Calculated properties

According to PBEsol on HSE06 geometries, a S_O-Mg_Hf pair in monoclinic HfO2 (space group #14) (charge +1, spin 1/2, on the O site with 3 Hf at a mean 2.08 Å, about C1 symmetry, nucleus: Hf with 7 O at 2.02 to 2.25 Å and 1 S at 3.15 Å, 3.15 Å from the atom with the most spin) (remark: this charge is never the stable one; the isotropic part lacks core polarization) has a ¹⁷⁷Hf Fermi contact hyperfine interaction of 14.6 MHz and a ¹⁷⁷Hf dipolar HFC A_dip (A∥ = A_iso + 2A_dip) of 1.44 MHz.